Computed values

GaBP₂ (Cm, #8) by HSE => theoretical band gap Eg 1.7 eV
Zr₃CaSr₂N₆ (C2/m, #12) by HSE03 => theoretical band gap Eg 1.1 eV
SrCa3Pt (Pm-3m) by HSE => theoretical band gap Eg 0.0 eV
TeSe₂ (C2/m, #12) by HISS => theoretical band gap Eg 0.9 eV